According to PET-OMAD-S (machine-learned potential), CdCu2SiS4 (space group #121) has an elastic stiffness coefficient c44 of 39.68 GPa, a νH of 0.342, a speed of sound (longitudinal, polycrystalline) of 5.235 km s⁻¹, a polycrystalline shear wave velocity of 2.567 km s⁻¹ and a ΘD (elastic) of 323.7 K. At the DFT-PBEsol level, Hg6TeS5 (space group P31m) shows an elastic stiffness coefficient c44 of 12.44 GPa, a νH of 0.378, a speed of sound (longitudinal, polycrystalline) of 3.133 km s⁻¹, a polycrystalline shear wave velocity of 1.389 km s⁻¹ and a ΘD (elastic) of 155.8 K. According to DFT-HSE06, TaNaF6 (space group #132) has an elastic stiffness coefficient c44 of -2.66 GPa. At the PET-OMAD-S (machine-learned potential) level, Ga5In2PAs6 (space group #160) shows an elastic stiffness coefficient c44 of 27.79 GPa, a νH of 0.277, an empirically estimated Vickers hardness of 4.816 GPa, a speed of sound (longitudinal, polycrystalline) of 4.433 km s⁻¹, a polycrystalline shear wave velocity of 2.463 km s⁻¹ and a ΘD (elastic) of 283.6 K.